compound; theory; remark; ZPE-uncorrected reaction energy (electronic energies only) [eV]; ΔG at 200 °C with each gas at 1 bar [eV]; ΔG at 300 °C with each gas at 1 bar [eV]; ΔG at 400 °C with each gas at 1 bar [eV]
reaction TiI4(g) + 3/2 Si2H6(g) → TiSi2(s) + SiI4(g) + 9/2 H2(g); rev-vdW-DF2; this method missed its lab check, putting depositions too far uphill; -0.42; -1.85; -2.11; -2.37
reaction Ni(EtCp)2(g) + 7 N2H4(g) → Ni(s) + 14 HCN(g) + 16 H2(g); r2SCAN+rVV10//rev-vdW-DF2; this method missed its lab check, putting depositions too far uphill; 19.23; 0.17; -2.88; -5.97